Within HSE, ZrZnTe₂ [Amm2] is found to have a computed VBM–CBM gap of 0.0 eV.
Within r²SCAN, Co₂MnTi₃ [P4/mmm] is found to have a magnetization M of 0.2 μB per atom.